Simulation summary

| crystal | symmetry | case | theory | remark | result |
|---|---|---|---|---|---|
| Ti2GaGe3 | Amm2 | neutral Ga vacancy, 54-atom cell, from the pure elements | r2SCAN+SOC | doubtful: it includes the strain energy of another functional's geometry | formation energy 1.25 eV |
| CuMgSb | P6$_3$mc | (10$\bar{1}$0) face, 3.7 Å slab | MS0 | doubtful: it includes the strain energy of another functional's geometry | surface energy 0.87 J/m² |